Calculated properties

crystal  symmetry  case  method  result
Mg2SrBa2P4  C2/m, monoclinic  -  r²SCAN+rVV10  enthalpy of formation -1.2 eV per atom
ZnCuBa2  R3m, rhombohedral  at 4.5 GPa  MS-PBEl  density of states within about 0.2 eV of the Fermi energy 0.785 states/eV per atom; Fermi-surface average of vF 3.749 10⁵ m/s
zinc blende InN  -  +1.6% biaxial strain in the (001) plane  GFN1-xTB (tight binding)  E(ε) − E(0) 2.908 meV atom⁻¹; avg. in-plane stress (+ = tension) 1.643 GPa
PdAgMn4Nb6  I4/mmm, tetragonal  -  DFT (PBEsol)  longitudinal acoustic velocity (polycrystalline average) 5.757 km/s; transverse acoustic velocity vT in polycrystalline form 2.857 km/s; Debye temperature (elastic) 388.2 K